Computed values

Within OFR2, Pb$_\text{Co}$ (12-fold site) in hexagonal Co-Al compound Co$_2$Al$_5$ (P6$_3$/mmc, hexagonal) (1 in 8) (remark: doubtful: it includes the strain energy of another functional's geometry) is found to have a substitutional energy of 5.23 eV.
Within DFT (LDA), a (100) slab of tetragonal Mg-Au-Zn compound MgAuZn$_2$ (I$\bar{4}$m2, tetragonal) (12.2 Å film) is found to have an average DOS within approximately ±0.2 eV of the Fermi level of 0.272 states/eV per atom.
An isolated sheet of orthorhombic BrGaS (Pmn2$_1$, orthorhombic) (1 layer) was studied in HISS+SOC, where its electron affinity (EA) equals 3.71 eV.
Within r2SCAN+rVV10, neutral N$_\text{i}$ in orthorhombic Hf-Ga-Al compound Hf$_2$Ga$_2$Al (Fdd2, orthorhombic) (30-atom cell, from the pure elements) is found to have an energy of formation of -0.75 eV.
Within GAM, the (100) surface of HfTiNiSi2 (I-4m2) (9.5 Å film) (remark: doubtful: it includes the strain energy of another functional's geometry) is found to have a surface energy σ of 1.92 J/m2.
A (11$\bar{2}$0) slab of trigonal molybdenum manganese gallium carbide Mo$_3$MnGa$_2$C$_2$ (P3m1, trigonal) (6.0 Å film) was studied in DFT (r2SCAN), where its work function φ equals 4.07 eV.
A (110) slab of lanthanum dititanate (about 12 Å thick (on the ordered crystal's own axes), with Se for the outermost O) was studied in DFT-PBEsol, where its computed bandgap equals 2.70 eV.
A (101) slab of tetragonal Ni-Au-Sn compound Ni$_2$AuSn (I4/mmm, tetragonal) (4.4 Å film) was studied in PET-OMat-S (machine-learned potential), where its surface energy σ equals 0.92 J/m2.